First-principles data

compound; symmetry; case; method; result
A15 Cr₃Si; -; neutral Si vacancy (V_Si), 32-atom cell; r²SCAN; density of states within about 0.4 eV of the Fermi level 0.651 states/eV per atom
Ni₅Pt₂; R3̄m; -; GGA-PBE; "density of states within about 0.4 eV of the Fermi level 1.434 states/eV per atom; spin polarisation near the Fermi level -65.06 %; largest spin moment on one atom 0.742 μB"
PtSSe; P2/m; -; GFN1-xTB (tight binding); density of states within about 0.4 eV of the Fermi level 0.325 states/eV per atom
TiWSe₂Te₂; P6̄m2; P dopant on a Se site (P_Se), 12.5% P; LDA; density of states within about 0.4 eV of the Fermi level 0.631 states/eV per atom
Ta3Sb; Pm-3n; -; r²SCAN; density of states within about 0.4 eV of the Fermi level 0.424 states/eV per atom
AlCuPt₂; P4/mmm; Ge dopant on an Al site (Ge_Al), 1 in 8; GGA-PBE; density of states within about 0.4 eV of the Fermi level 0.218 states/eV per atom
TaHfSe₂Te₂; Pm; S dopant on a Se site (S_Se) (next to 2 Hf and 1 Ta), 1 in 8; PBE+D3(BJ); density of states within about 0.4 eV of the Fermi level 0.446 states/eV per atom
VTa₂N₃; P6̄; Hf dopant on a Ta site (Hf_Ta) (6-fold site), 25% Hf; LDA; density of states within about 0.4 eV of the Fermi level 0.191 states/eV per atom
antiperovskite InTi₃C; -; Ta dopant on a Ti site (Ta_Ti), 8.33% Ta; GGA-PBE; density of states within about 0.4 eV of the Fermi level 0.721 states/eV per atom
NiCo₂Si₆; P3̄m1; Ga dopant on a Si site (Ga_Si) (next to 4 Co), 1 in 24; r²SCAN; density of states within about 0.4 eV of the Fermi level 0.269 states/eV per atom
BiTaN2S; P-6m2; -; LDA; density of states within about 0.4 eV of the Fermi level 0.168 states/eV per atom
cubic Laves phase Pt₂Sr; -; -; SCAN; density of states within about 0.4 eV of the Fermi level 0.549 states/eV per atom
SnSi₃Ge₄; R3m; neutral Si antisite on the Sn site (Si_Sn), 32-atom cell; LDA; density of states within about 0.4 eV of the Fermi level 0.057 states/eV per atom
NbTiS₄; Cmmm; N dopant on a S site (N_S) (next to 2 Nb and 1 Ti), 1 in 16; LDA; density of states within about 0.4 eV of the Fermi level 0.394 states/eV per atom
WSiC₂; P6₃mc; -; GGA-PBE; density of states within about 0.4 eV of the Fermi level 0.444 states/eV per atom
hexagonal Laves phase Cr₂Ta; -; -; r2SCAN+SOC; density of states within about 0.4 eV of the Fermi level 0.840 states/eV per atom